{"formula": "TlBiMnBr₆", "sg": "P3̄1c", "xc": "HSE06", "max abs(m) in Mn atomic spheres [Bohr magnetons]": 4.57}
{"formula": "Ni₂InGeO₆", "sg": "P1", "xc": "r²SCAN+U shifted to the HSE06 gap", "index of refraction at 589 nm for light polarized almost perpendicular to the ac-plane": 2.31, "refractive index (589 nm, 15° from c)": 3.12, "refractive index n at 16° from [100] (λ = 589 nm)": 3.53}
{"formula": "Ti₂V₄Au₃C₃", "sg": "C2/c", "xc": "r2SCAN", "unscreened plasma frequency [eV]": 2.38, "root-mean-square Fermi velocity [×10⁵ m/s]": 2.07, "bulk resistivity × electron mean free path [×10⁻¹⁶ Ω m²]": 21.5, "ħω_p,min [eV]": 2.14, "highest plasma frequency ωp in any direction [eV]": 2.56, "resistivity × MFP along the best axis [×10⁻¹⁶ Ω m²]": 18.8}
{"formula": "C₁₃H₉FN₄O₄", "sg": "P1̄", "xc": "r²SCAN+rVV10", "C 2p orbital occupancy per atom": 2.7, "centroid of the occupied C 2p PDOS (E_VBM = 0) [eV]": -5.23, "H 1s orbital occupancy per atom": 0.6, "centroid of the occupied H 1s PDOS (E_VBM = 0) [eV]": -6.27, "O 2p orbital occupancy per atom": 4.4, "centroid of the occupied O 2p PDOS (E_VBM = 0) [eV]": -4.01}
{"formula": "Ti₃Rh₂Sn₃", "sg": "P6̄2m", "xc": "r2SCAN", "Ti 3d orbital occupancy per atom": 2.9, "centre of gravity of the occupied Ti 3d states with respect to the Fermi energy [eV]": -2.03, "Rh 4d orbital occupancy per atom": 8.4, "centre of gravity of the occupied Rh 4d states with respect to the Fermi energy [eV]": -2.98, "Sn 5s orbital occupancy per atom": 1.4, "centre of gravity of the occupied Sn 5s states with respect to the Fermi energy [eV]": -8.05}
{"formula": "Mg₂PBr", "sg": "R3̄m", "xc": "HSE06", "calculated band gap [eV]": 1.86}
{"formula": "Sr₁₈Co₁₂O₃₅", "sg": "P1", "xc": "r²SCAN+U", "formation energy [eV per atom]": -2.28}
{"formula": "AlH5", "sg": "P2/m", "xc": "r²SCAN+rVV10", "average volume of aluminum atoms by Bader partitioning [Å^3]": 4.5, "average volume of hydrogen atoms by Bader partitioning [Å^3]": 10.2}
{"formula": "MnFe₂Ru", "sg": "I4/mmm", "xc": "r2SCAN", "magnetic polarization J [T]": 0.57, "degree of spin polarisation at the Fermi energy [%]": -6}
{"formula": "Heusler Ru₂MnGa", "sg": "Fm3̄m", "xc": "r2SCAN", "Ga 4p orbital occupancy per atom": 2.3, "centre of gravity of the occupied Ga 4p states with respect to the Fermi energy [eV]": -3.66}
{"formula": "NbNi₈", "sg": "I4/mmm", "xc": "r2SCAN", "magnetic polarization J [T]": 0.29, "degree of spin polarisation at the Fermi energy [%]": -68}
{"formula": "EuAu2Ge2", "sg": "I4/mmm", "xc": "r2SCAN", "d(log moment)/d(log volume)": 0.04, "modulus of hydrostatic compression [GPa]": 82.8}